Cs2ZrCl6 in Fm-3m
functional: r2SCAN+rVV10
density: 3.45 g/cm³
energy above competing phases: -161 meV/atom
cohesive energy: 4.11 eV/atom
measured: density = 3.33 g/cm³ (cubic)